DFT results

| Formula | Symmetry | Functional | Remark | Result |
|---|---|---|---|---|
| CdSnO2 | P4/nmm | rev-vdW-DF2 | - | electron effective mass m* 0.55 m_e |
| LiPbP | P42/mmc | PET-MAD-S 1.6 (machine-learned potential) | without LO-TO splitting | highest-frequency Γ mode without LO–TO splitting 590 cm⁻¹ |